Calculated properties

Crystal & Space group & System & Functional & Remark & Result & expt. \\
\hline
BeCuF4 & P21/c & - & AM05+SOC & - & largest single-site spin moment (m$_{max}$) 0.706 μB; maximum on-site orbital magnetic moment (absolute value) 0.081 μB & - \\
In$_{3}$Al$_{3}$P$_{2}$As$_{4}$ & P3m1 & - & DFT (PBEsol) & - & formation energy -0.31 eV atom⁻¹ & - \\
PBiO$_{5}$ & C2/c & - & TM & - & electron effective mass 1.01 mₑ & - \\
rock salt indium arsenide & Fm$\bar{3}$m & - & DFT (r2SCAN) & - & lattice parameter along the a axis 5.683 Å; calculated density 6.866 g/cm³; average nearest-neighbor distance 2.842 Å; minimum first-shell distance around As 2.842 Å; longest As–neighbour distance in the first coordination sphere 2.842 Å & InAs (sphalerite, F-43m): density = 5.66 g/cm³ \\
Ti$_{2}$CAs & P6$_{3}$/mmc & - & SevenNet-l3i5 (machine-learned potential) & doubtful: it relaxed to a cell whose proportions differ from the given one's by over 8% & lowest q = 0 optical phonon frequency ν$_{opt}$ (minus sign if imaginary) 90.00 cm-1 & - \\
Au$_{2}$AsPO$_{8}$ & C2 & +3.6% strain applied along the [010] axis & DFT (PBEsol) & without LO-TO splitting & ω$_{max}$(Γ) 1010 cm-1 & - \\
LaZnPO & R$\bar{3}$m & -3% strain applied along the [11$\bar{2}$0] axis & hybrid DFT (HSE06) & - & lattice constant c 31.73 Å; calculated density 5.716 g/cm³; average nearest-neighbor distance 2.396 Å; minimum first-shell distance around Zn 2.404 Å; longest Zn–neighbour distance in the first coordination sphere 2.547 Å; strain averaged over the two transverse directions 0.807 % & - \\
SrNiAgGa & R3m & - & MACE-MPA-0 (machine-learned potential) & - & bulk modulus B$_{0}$ 49 GPa & - \\
M-type lutetium tantalate & - & - & DFT (r2SCAN) & - & lattice parameter along the a axis 6.917 Å; b 10.83 Å; lattice constant c 5.025 Å; calculated density 9.822 g/cm³; average nearest-neighbor distance 1.953 Å; β (conventional cell) 131.0 degrees & LuTaO4 (phase not stated): density = 9.75 g/cm³ \\
MnHgSe2 & R-3m & - & LDA+SOC & - & density of states N(E) averaged over approximately E$_{F}$ ± 0.2 eV 0.465 states/eV per atom; largest single-site spin moment (m$_{max}$) 2.484 μB; maximum on-site orbital magnetic moment (absolute value) 0.023 μB & - \\
cubic sodium antimonide & - & +1% axial strain along [001] at fixed cross-section & hybrid DFT (HSE06) & - & average nearest-neighbor distance 3.238 Å; minimum first-shell distance around Sb 3.238 Å; longest Sb–neighbour distance in the first coordination sphere 3.238 Å & - \\
Mo$_{2}$AlC MAX phase & - & - & PBEsol+DMFT & - & largest persistent d-electron local moment in the paramagnet 0.097 μB; largest instantaneous d-electron local moment 1.743 μB; effective mass enhancement 1.105 & - \\